Relaxed structures from a DFT study of an adlayer of Cp on Rh(100)

They can include metastable forms and reference structures, such as a clean host or a free molecule. Learned potentials proposed many of the starting structures, and made any amorphous part.

A slab (C20H20Rh80), relaxed in rev-vdW-DF2 with the first 48 atoms held:
120
Lattice="10.7803 0 0 0 10.7803 0 0 0 25" pbc="T T F"
Rh 0 0 6
Rh 2.695 0 6
Rh 5.39 0 6
Rh 8.085 0 6
Rh 0 2.695 6
Rh 2.695 2.695 6
Rh 5.39 2.695 6
Rh 8.085 2.695 6
Rh 0 5.39 6
Rh 2.695 5.39 6
Rh 5.39 5.39 6
Rh 8.085 5.39 6
Rh 0 8.085 6
Rh 2.695 8.085 6
Rh 5.39 8.085 6
Rh 8.085 8.085 6
Rh 1.347 1.347 7.906
Rh 4.043 1.347 7.906
Rh 6.738 1.347 7.906
Rh 9.433 1.347 7.906
Rh 1.347 4.043 7.906
Rh 4.043 4.043 7.906
Rh 6.738 4.043 7.906
Rh 9.433 4.043 7.906
Rh 1.347 6.738 7.906
Rh 4.043 6.738 7.906
Rh 6.738 6.738 7.906
Rh 9.433 6.738 7.906
Rh 1.347 9.433 7.906
Rh 4.043 9.433 7.906
Rh 6.738 9.433 7.906
Rh 9.433 9.433 7.906
Rh 0 0 9.811
Rh 2.695 0 9.811
Rh 5.39 0 9.811
Rh 8.085 0 9.811
Rh 0 2.695 9.811
Rh 2.695 2.695 9.811
Rh 5.39 2.695 9.811
Rh 8.085 2.695 9.811
Rh 0 5.39 9.811
Rh 2.695 5.39 9.811
Rh 5.39 5.39 9.811
Rh 8.085 5.39 9.811
Rh 0 8.085 9.811
Rh 2.695 8.085 9.811
Rh 5.39 8.085 9.811
Rh 8.085 8.085 9.811
Rh 1.346 1.347 11.736
Rh 4.04 1.336 11.712
Rh 6.737 1.348 11.736
Rh 9.43 1.359 11.712
Rh 1.342 4.041 11.741
Rh 4.049 4.044 11.74
Rh 6.746 4.035 11.747
Rh 9.425 4.051 11.748
Rh 1.351 6.748 11.712
Rh 4.045 6.738 11.736
Rh 6.741 6.727 11.712
Rh 9.435 6.737 11.736
Rh 1.356 9.441 11.747
Rh 4.035 9.424 11.748
Rh 6.732 9.434 11.741
Rh 9.439 9.432 11.74
Rh 2.68 0.01 13.629
Rh 5.397 -0.001 13.608
Rh 8.105 0.013 13.576
Rh 10.753 0.029 13.583
Rh 0.007 2.696 13.608
Rh 2.715 2.683 13.576
Rh 5.363 2.666 13.583
Rh 8.07 2.685 13.629
Rh 0.03 5.42 13.584
Rh 2.679 5.402 13.575
Rh 5.387 5.391 13.604
Rh 8.103 5.399 13.633
Rh 2.713 8.076 13.633
Rh 5.42 8.055 13.584
Rh 8.069 8.073 13.575
Rh 10.777 8.085 13.604
C 8.677 0.489 15.573
C 10.159 0.533 15.568
C 5.164 0.738 15.612
C 2.81 0.815 15.634
C 8.2 1.88 15.635
C 10.554 1.958 15.612
C 3.287 2.206 15.573
C 4.768 2.162 15.568
C 9.345 2.754 15.641
C 6.858 5.331 15.643
C 0.632 5.932 15.566
C 2.113 5.874 15.574
C 5.639 6.114 15.609
C 7.993 6.215 15.639
C 2.603 7.26 15.639
C 0.249 7.361 15.609
C 6.022 7.544 15.566
C 7.503 7.601 15.574
C 1.468 8.145 15.643
C 3.955 10.722 15.641
H 9.316 3.782 15.993
H 6.896 4.304 15.997
H 1.506 9.172 15.997
H 3.926 9.694 15.993
H 6.07 0.402 16.118
H 1.872 0.548 16.118
H 7.262 2.147 16.118
H 0.68 2.294 16.118
H 4.738 5.77 16.119
H 8.935 5.958 16.118
H 3.545 7.517 16.117
H 10.128 7.705 16.119
H 5.306 2.905 16.17
H 2.779 2.986 16.152
H 2.613 5.087 16.151
H 0.088 5.196 16.172
H 5.478 8.279 16.172
H 8.004 8.388 16.151
H 8.169 10.489 16.152
H 10.697 10.57 16.171

A slab (C20H20Rh80), relaxed in rev-vdW-DF2 with the first 48 atoms held:
120
Lattice="10.7803 0 0 0 10.7803 0 0 0 25" pbc="T T F"
Rh 0 0 6
Rh 2.695 0 6
Rh 5.39 0 6
Rh 8.085 0 6
Rh 0 2.695 6
Rh 2.695 2.695 6
Rh 5.39 2.695 6
Rh 8.085 2.695 6
Rh 0 5.39 6
Rh 2.695 5.39 6
Rh 5.39 5.39 6
Rh 8.085 5.39 6
Rh 0 8.085 6
Rh 2.695 8.085 6
Rh 5.39 8.085 6
Rh 8.085 8.085 6
Rh 1.347 1.347 7.906
Rh 4.043 1.347 7.906
Rh 6.738 1.347 7.906
Rh 9.433 1.347 7.906
Rh 1.347 4.043 7.906
Rh 4.043 4.043 7.906
Rh 6.738 4.043 7.906
Rh 9.433 4.043 7.906
Rh 1.347 6.738 7.906
Rh 4.043 6.738 7.906
Rh 6.738 6.738 7.906
Rh 9.433 6.738 7.906
Rh 1.347 9.433 7.906
Rh 4.043 9.433 7.906
Rh 6.738 9.433 7.906
Rh 9.433 9.433 7.906
Rh 0 0 9.811
Rh 2.695 0 9.811
Rh 5.39 0 9.811
Rh 8.085 0 9.811
Rh 0 2.695 9.811
Rh 2.695 2.695 9.811
Rh 5.39 2.695 9.811
Rh 8.085 2.695 9.811
Rh 0 5.39 9.811
Rh 2.695 5.39 9.811
Rh 5.39 5.39 9.811
Rh 8.085 5.39 9.811
Rh 0 8.085 9.811
Rh 2.695 8.085 9.811
Rh 5.39 8.085 9.811
Rh 8.085 8.085 9.811
Rh 1.349 1.344 11.738
Rh 9.433 1.348 11.735
Rh 6.736 1.351 11.738
Rh 1.356 4.034 11.71
Rh 4.046 4.041 11.738
Rh 9.436 4.044 11.738
Rh 6.746 4.051 11.71
Rh 1.346 6.734 11.738
Rh 4.043 6.738 11.735
Rh 6.739 6.741 11.738
Rh 1.339 9.424 11.71
Rh 4.039 9.434 11.738
Rh 6.729 9.441 11.71
Rh 9.43 9.431 11.738
Rh 4.043 1.348 11.762
Rh 9.433 6.738 11.762
Rh 0.013 2.7 13.578
Rh 5.426 2.73 13.581
Rh 8.081 2.709 13.578
Rh 0.035 5.355 13.581
Rh 2.691 5.377 13.578
Rh 5.404 5.386 13.578
Rh 2.682 8.09 13.578
Rh 5.395 8.099 13.578
Rh 8.05 8.121 13.581
Rh 2.66 10.745 13.581
Rh 0.005 10.767 13.579
Rh 8.072 10.776 13.579
Rh 5.366 0.024 13.666
Rh 2.719 2.671 13.666
Rh 8.109 5.414 13.666
Rh 10.757 8.062 13.666
C 7.466 3.082 15.581
C 0.388 3.314 15.581
C 6.001 3.307 15.55
C 0.611 4.779 15.55
C 5.778 4.772 15.581
C 2.076 5.004 15.581
C 6.009 8.472 15.581
C 2.308 8.704 15.581
C 7.474 8.697 15.55
C 2.084 10.169 15.55
C 7.697 10.162 15.581
C 0.62 10.394 15.581
C 6.386 0.014 15.66
C 1.7 2.682 15.66
C 2.71 3.692 15.66
C 8.1 4.394 15.66
C 7.09 5.404 15.66
C 0.996 8.072 15.66
C 10.766 9.083 15.66
C 5.375 9.784 15.66
H 0.192 0.462 16.125
H 6.238 0.996 16.092
H 1.848 1.7 16.092
H 7.894 2.234 16.125
H 10.32 2.886 16.125
H 3.691 3.546 16.091
H 9.081 4.541 16.091
H 4.929 5.201 16.125
H 2.504 5.853 16.124
H 7.237 6.386 16.092
H 0.848 7.09 16.092
H 5.58 7.624 16.125
H 3.156 8.275 16.125
H 9.785 8.935 16.092
H 4.394 9.931 16.091
H 8.546 10.59 16.125
H 2.733 0.037 16.151
H 5.353 2.658 16.151
H 10.743 5.428 16.151
H 8.122 8.048 16.152

A slab (C20H20Rh80), relaxed in rev-vdW-DF2 with the first 48 atoms held:
120
Lattice="10.7803 0 0 0 10.7803 0 0 0 25" pbc="T T F"
Rh 0 0 6
Rh 2.695 0 6
Rh 5.39 0 6
Rh 8.085 0 6
Rh 0 2.695 6
Rh 2.695 2.695 6
Rh 5.39 2.695 6
Rh 8.085 2.695 6
Rh 0 5.39 6
Rh 2.695 5.39 6
Rh 5.39 5.39 6
Rh 8.085 5.39 6
Rh 0 8.085 6
Rh 2.695 8.085 6
Rh 5.39 8.085 6
Rh 8.085 8.085 6
Rh 1.347 1.347 7.906
Rh 4.043 1.347 7.906
Rh 6.738 1.347 7.906
Rh 9.433 1.347 7.906
Rh 1.347 4.043 7.906
Rh 4.043 4.043 7.906
Rh 6.738 4.043 7.906
Rh 9.433 4.043 7.906
Rh 1.347 6.738 7.906
Rh 4.043 6.738 7.906
Rh 6.738 6.738 7.906
Rh 9.433 6.738 7.906
Rh 1.347 9.433 7.906
Rh 4.043 9.433 7.906
Rh 6.738 9.433 7.906
Rh 9.433 9.433 7.906
Rh 0 0 9.811
Rh 2.695 0 9.811
Rh 5.39 0 9.811
Rh 8.085 0 9.811
Rh 0 2.695 9.811
Rh 2.695 2.695 9.811
Rh 5.39 2.695 9.811
Rh 8.085 2.695 9.811
Rh 0 5.39 9.811
Rh 2.695 5.39 9.811
Rh 5.39 5.39 9.811
Rh 8.085 5.39 9.811
Rh 0 8.085 9.811
Rh 2.695 8.085 9.811
Rh 5.39 8.085 9.811
Rh 8.085 8.085 9.811
Rh 4.043 1.348 11.735
Rh 6.739 1.345 11.738
Rh 1.346 1.351 11.738
Rh 4.047 4.044 11.739
Rh 6.747 4.034 11.711
Rh 9.437 4.042 11.739
Rh 1.357 4.051 11.711
Rh 1.349 6.741 11.738
Rh 6.736 6.735 11.738
Rh 9.433 6.738 11.735
Rh 1.338 9.441 11.711
Rh 4.038 9.432 11.739
Rh 6.728 9.425 11.711
Rh 9.428 9.434 11.739
Rh 9.433 1.348 11.762
Rh 4.043 6.738 11.762
Rh 0.036 2.73 13.581
Rh 2.692 2.706 13.58
Rh 5.406 2.701 13.578
Rh 0.016 5.385 13.578
Rh 5.426 5.355 13.581
Rh 8.082 5.38 13.58
Rh 0.003 8.096 13.58
Rh 2.659 8.12 13.581
Rh 8.069 8.091 13.578
Rh 8.049 10.746 13.581
Rh 2.679 10.775 13.578
Rh 5.393 10.77 13.58
Rh 10.755 0.024 13.665
Rh 8.11 2.671 13.665
Rh 2.72 5.415 13.666
Rh 5.366 8.061 13.664
C 2.07 3.066 15.581
C 0.608 3.307 15.551
C 5.792 3.31 15.58
C 0.402 4.776 15.581
C 5.998 4.779 15.552
C 7.46 5.02 15.582
C 0.625 8.455 15.582
C 2.087 8.697 15.551
C 7.683 8.7 15.58
C 2.293 10.166 15.58
C 7.477 10.168 15.552
C 6.015 10.41 15.582
C 0.972 0.002 15.66
C 7.113 2.693 15.659
C 8.109 3.718 15.658
C 2.719 4.368 15.659
C 1.722 5.392 15.661
C 6.363 8.083 15.659
C 5.367 9.108 15.657
C 10.756 9.758 15.658
H 5.597 0.484 16.124
H 0.81 0.979 16.097
H 7.275 1.716 16.096
H 2.488 2.211 16.123
H 4.951 2.871 16.128
H 9.094 3.582 16.083
H 3.704 4.504 16.084
H 10.341 5.214 16.128
H 7.879 5.874 16.124
H 1.885 6.37 16.098
H 6.2 7.106 16.096
H 0.206 7.601 16.123
H 8.524 8.261 16.128
H 4.381 8.972 16.082
H 9.771 9.893 16.084
H 3.134 10.604 16.128
H 8.131 0.027 16.157
H 10.734 2.667 16.156
H 5.344 5.418 16.157
H 2.741 8.058 16.157

A slab (C25H25Rh80), relaxed in rev-vdW-DF2 with the first 48 atoms held:
130
Lattice="10.7803 0 0 0 10.7803 0 0 0 25" pbc="T T F"
Rh 0 0 6
Rh 2.695 0 6
Rh 5.39 0 6
Rh 8.085 0 6
Rh 0 2.695 6
Rh 2.695 2.695 6
Rh 5.39 2.695 6
Rh 8.085 2.695 6
Rh 0 5.39 6
Rh 2.695 5.39 6
Rh 5.39 5.39 6
Rh 8.085 5.39 6
Rh 0 8.085 6
Rh 2.695 8.085 6
Rh 5.39 8.085 6
Rh 8.085 8.085 6
Rh 1.347 1.347 7.906
Rh 4.043 1.347 7.906
Rh 6.738 1.347 7.906
Rh 9.433 1.347 7.906
Rh 1.347 4.043 7.906
Rh 4.043 4.043 7.906
Rh 6.738 4.043 7.906
Rh 9.433 4.043 7.906
Rh 1.347 6.738 7.906
Rh 4.043 6.738 7.906
Rh 6.738 6.738 7.906
Rh 9.433 6.738 7.906
Rh 1.347 9.433 7.906
Rh 4.043 9.433 7.906
Rh 6.738 9.433 7.906
Rh 9.433 9.433 7.906
Rh 0 0 9.811
Rh 2.695 0 9.811
Rh 5.39 0 9.811
Rh 8.085 0 9.811
Rh 0 2.695 9.811
Rh 2.695 2.695 9.811
Rh 5.39 2.695 9.811
Rh 8.085 2.695 9.811
Rh 0 5.39 9.811
Rh 2.695 5.39 9.811
Rh 5.39 5.39 9.811
Rh 8.085 5.39 9.811
Rh 0 8.085 9.811
Rh 2.695 8.085 9.811
Rh 5.39 8.085 9.811
Rh 8.085 8.085 9.811
Rh 1.328 1.345 11.709
Rh 4.031 1.365 11.707
Rh 6.738 1.367 11.714
Rh 1.349 4.045 11.727
Rh 9.42 4.028 11.736
Rh 4.045 4.051 11.732
Rh 1.367 6.734 11.725
Rh 4.065 6.747 11.732
Rh 9.426 6.758 11.745
Rh 1.328 9.429 11.721
Rh 4.039 9.429 11.7
Rh 6.775 9.414 11.722
Rh 9.414 1.345 11.755
Rh 6.737 4.07 11.755
Rh 6.759 6.762 11.756
Rh 9.436 9.429 11.767
Rh 5.359 0.015 13.475
Rh 2.715 8.094 13.503
Rh 2.675 0.01 13.566
Rh 8.058 0.015 13.585
Rh 2.666 2.666 13.579
Rh 5.378 2.661 13.591
Rh 8.055 2.695 13.646
Rh 10.779 2.687 13.581
Rh 2.726 5.338 13.629
Rh 0.06 5.377 13.568
Rh 5.405 5.388 13.594
Rh 8.104 5.4 13.57
Rh 10.761 10.765 13.647
Rh 0.088 8.091 13.665
Rh 5.363 8.144 13.656
Rh 8.121 8.083 13.861
H 5.191 6.675 15.144
H 7.379 4.377 15.335
H 2.759 6.558 15.415
H 5.042 3.373 15.486
C 9.595 5.686 15.468
C 5.452 10.552 15.509
C 6.911 10.669 15.453
C 0.981 0.018 15.64
C 2.301 0.63 15.573
C 10.762 1.05 15.643
C 2.116 2.096 15.555
C 0.658 2.347 15.578
C 7.324 3.301 15.624
C 0.253 5.854 15.58
C 8.958 7.017 15.584
C 5.114 9.14 15.627
C 7.468 9.331 15.603
C 4.774 5.804 15.712
C 0.533 7.287 15.671
C 10.069 7.976 15.688
C 6.343 8.409 15.694
C 3.332 5.666 15.755
H 7.405 0.745 15.908
C 5.948 2.87 15.888
H 9.141 4.821 15.943
H 4.853 0.553 15.956
H 9.752 0.937 16.035
H 0.885 5.103 16.037
H 4.168 8.784 16.04
H 2.78 2.743 16.141
H 0.261 3.209 16.121
H 1.446 7.698 16.103
H 9.959 8.967 16.114
H 0.854 9.816 16.082
H 3.11 0.181 16.152
H 6.422 7.467 16.223
H 8.159 7.06 16.328
H 8.289 9.236 16.308
C 8.094 2.868 16.779
H 9.16 3.017 16.933
C 5.306 5.366 16.938
C 3.036 5.075 17.037
C 5.922 2.238 17.129
H 6.357 5.336 17.227
H 2.055 4.854 17.453
H 5.034 1.872 17.645
C 7.241 2.234 17.67
C 4.229 4.92 17.74
H 7.527 1.805 18.631
H 4.321 4.515 18.748

A slab (C25H25Rh80), relaxed in rev-vdW-DF2 with the first 48 atoms held:
130
Lattice="10.7803 0 0 0 10.7803 0 0 0 25" pbc="T T F"
Rh 0 0 6
Rh 2.695 0 6
Rh 5.39 0 6
Rh 8.085 0 6
Rh 0 2.695 6
Rh 2.695 2.695 6
Rh 5.39 2.695 6
Rh 8.085 2.695 6
Rh 0 5.39 6
Rh 2.695 5.39 6
Rh 5.39 5.39 6
Rh 8.085 5.39 6
Rh 0 8.085 6
Rh 2.695 8.085 6
Rh 5.39 8.085 6
Rh 8.085 8.085 6
Rh 1.347 1.347 7.906
Rh 4.043 1.347 7.906
Rh 6.738 1.347 7.906
Rh 9.433 1.347 7.906
Rh 1.347 4.043 7.906
Rh 4.043 4.043 7.906
Rh 6.738 4.043 7.906
Rh 9.433 4.043 7.906
Rh 1.347 6.738 7.906
Rh 4.043 6.738 7.906
Rh 6.738 6.738 7.906
Rh 9.433 6.738 7.906
Rh 1.347 9.433 7.906
Rh 4.043 9.433 7.906
Rh 6.738 9.433 7.906
Rh 9.433 9.433 7.906
Rh 0 0 9.811
Rh 2.695 0 9.811
Rh 5.39 0 9.811
Rh 8.085 0 9.811
Rh 0 2.695 9.811
Rh 2.695 2.695 9.811
Rh 5.39 2.695 9.811
Rh 8.085 2.695 9.811
Rh 0 5.39 9.811
Rh 2.695 5.39 9.811
Rh 5.39 5.39 9.811
Rh 8.085 5.39 9.811
Rh 0 8.085 9.811
Rh 2.695 8.085 9.811
Rh 5.39 8.085 9.811
Rh 8.085 8.085 9.811
Rh 6.727 1.345 11.749
Rh 9.426 1.339 11.715
Rh 1.365 1.35 11.716
Rh 1.357 4.049 11.741
Rh 9.427 4.042 11.733
Rh 1.341 6.742 11.73
Rh 4.034 6.735 11.707
Rh 6.732 6.741 11.718
Rh 9.434 6.748 11.697
Rh 1.342 9.437 11.742
Rh 6.728 9.434 11.732
Rh 9.435 9.43 11.725
Rh 4.038 9.458 11.748
Rh 4.065 1.349 11.782
Rh 4.044 4.014 11.761
Rh 6.729 4.037 11.752
Rh 8.088 10.768 13.527
Rh 2.68 -0.001 13.62
Rh 10.771 0.038 13.581
Rh 8.095 2.624 13.594
Rh 2.695 2.71 13.641
Rh 10.776 2.693 13.557
Rh 2.671 5.394 13.62
Rh 5.39 5.418 13.581
Rh 8.108 5.424 13.556
Rh 10.752 5.415 13.577
Rh 0.007 8.09 13.621
Rh 2.699 8.073 13.567
Rh 5.357 8.074 13.565
Rh 8.072 8.084 13.584
Rh 5.43 2.681 13.677
Rh 5.394 10.73 13.691
H 6.129 4.229 15.325
H 8.547 3.445 15.379
C 4.691 7.577 15.527
C 1.778 0.304 15.575
C 0.363 0.714 15.564
H 5.65 1.052 15.57
C 2.595 1.514 15.616
C 0.333 2.191 15.579
C 1.719 2.66 15.618
C 3.951 5.347 15.62
C 8.675 5.922 15.558
C 10.157 5.891 15.572
C 2.782 6.18 15.631
C 5.132 6.187 15.584
C 8.263 7.328 15.581
C 10.614 7.293 15.627
C 3.217 7.585 15.562
C 9.455 8.145 15.616
H 7.969 10.558 15.74
C 7.723 2.798 15.769
C 6.337 3.253 15.772
C 5.721 10.764 15.87
H 3.606 1.539 16.011
H 3.961 4.315 15.951
H 9.467 9.169 15.974
H 10.346 2.723 16.148
H 1.978 3.614 16.076
H 1.859 5.87 16.116
H 6.039 5.929 16.131
H 0.754 7.595 16.122
H 7.339 7.657 16.053
H 5.235 8.342 16.078
H 2.072 10.166 16.083
H 10.407 0.16 16.159
H 10.663 5.116 16.162
H 8.121 5.198 16.164
H 2.715 8.351 16.161
C 7.044 10.304 16.273
C 7.934 2.103 16.986
C 5.775 2.852 17.028
C 4.842 10.348 16.956
H 3.782 10.555 17.043
H 8.867 1.651 17.318
H 4.759 3.035 17.374
C 6.955 9.617 17.468
C 6.752 2.171 17.755
C 5.586 9.672 17.901
H 7.777 9.163 18.019
H 6.615 1.726 18.739
H 5.203 9.252 18.831

A slab (C25H25Rh80), relaxed in rev-vdW-DF2 with the first 48 atoms held:
130
Lattice="10.7803 0 0 0 10.7803 0 0 0 25" pbc="T T F"
Rh 0 0 6
Rh 2.695 0 6
Rh 5.39 0 6
Rh 8.085 0 6
Rh 0 2.695 6
Rh 2.695 2.695 6
Rh 5.39 2.695 6
Rh 8.085 2.695 6
Rh 0 5.39 6
Rh 2.695 5.39 6
Rh 5.39 5.39 6
Rh 8.085 5.39 6
Rh 0 8.085 6
Rh 2.695 8.085 6
Rh 5.39 8.085 6
Rh 8.085 8.085 6
Rh 1.347 1.347 7.906
Rh 4.043 1.347 7.906
Rh 6.738 1.347 7.906
Rh 9.433 1.347 7.906
Rh 1.347 4.043 7.906
Rh 4.043 4.043 7.906
Rh 6.738 4.043 7.906
Rh 9.433 4.043 7.906
Rh 1.347 6.738 7.906
Rh 4.043 6.738 7.906
Rh 6.738 6.738 7.906
Rh 9.433 6.738 7.906
Rh 1.347 9.433 7.906
Rh 4.043 9.433 7.906
Rh 6.738 9.433 7.906
Rh 9.433 9.433 7.906
Rh 0 0 9.811
Rh 2.695 0 9.811
Rh 5.39 0 9.811
Rh 8.085 0 9.811
Rh 0 2.695 9.811
Rh 2.695 2.695 9.811
Rh 5.39 2.695 9.811
Rh 8.085 2.695 9.811
Rh 0 5.39 9.811
Rh 2.695 5.39 9.811
Rh 5.39 5.39 9.811
Rh 8.085 5.39 9.811
Rh 0 8.085 9.811
Rh 2.695 8.085 9.811
Rh 5.39 8.085 9.811
Rh 8.085 8.085 9.811
Rh 6.728 1.345 11.748
Rh 9.426 1.339 11.715
Rh 1.365 1.35 11.716
Rh 1.357 4.049 11.741
Rh 9.428 4.041 11.733
Rh 1.341 6.742 11.73
Rh 4.034 6.736 11.707
Rh 6.732 6.741 11.718
Rh 9.435 6.748 11.697
Rh 1.342 9.437 11.742
Rh 6.729 9.434 11.732
Rh 9.435 9.43 11.725
Rh 4.038 9.458 11.748
Rh 4.065 1.349 11.782
Rh 4.045 4.014 11.761
Rh 6.73 4.038 11.752
Rh 8.089 10.767 13.527
Rh 2.68 0 13.62
Rh 10.772 0.038 13.581
Rh 8.096 2.624 13.594
Rh 2.695 2.71 13.642
Rh 10.776 2.692 13.557
Rh 2.671 5.395 13.62
Rh 5.39 5.419 13.581
Rh 8.108 5.424 13.556
Rh 10.752 5.415 13.577
Rh 0.007 8.091 13.621
Rh 2.699 8.073 13.566
Rh 5.357 8.074 13.564
Rh 8.072 8.084 13.583
Rh 5.43 2.681 13.677
Rh 5.394 10.73 13.69
H 6.13 4.233 15.323
H 8.549 3.449 15.378
C 4.69 7.58 15.526
C 1.783 0.304 15.576
C 0.368 0.712 15.564
H 5.653 1.059 15.568
C 2.599 1.514 15.618
C 0.336 2.189 15.579
C 1.722 2.659 15.619
C 3.951 5.349 15.62
C 8.675 5.923 15.557
C 10.156 5.891 15.572
C 2.781 6.181 15.631
C 5.132 6.19 15.584
C 8.263 7.33 15.58
C 10.614 7.293 15.627
C 3.216 7.586 15.562
C 9.456 8.146 15.616
H 7.981 10.581 15.733
C 7.724 2.803 15.77
C 6.338 3.257 15.771
C 5.731 10.771 15.867
H 3.61 1.54 16.012
H 3.962 4.317 15.951
H 9.468 9.17 15.973
H 10.349 2.72 16.148
H 1.98 3.614 16.077
H 1.859 5.87 16.116
H 6.039 5.933 16.13
H 0.754 7.595 16.122
H 7.34 7.66 16.053
H 5.233 8.346 16.078
H 2.079 10.167 16.085
H 10.413 0.159 16.16
H 10.662 5.116 16.162
H 8.12 5.2 16.164
H 2.712 8.352 16.161
C 7.057 10.317 16.264
C 7.936 2.112 16.989
C 5.776 2.858 17.027
C 4.857 10.35 16.954
H 3.796 10.552 17.046
H 8.868 1.661 17.323
H 4.758 3.041 17.371
C 6.975 9.626 17.457
C 6.752 2.181 17.757
C 5.608 9.673 17.895
H 7.801 9.176 18.006
H 6.614 1.738 18.741
H 5.23 9.248 18.825
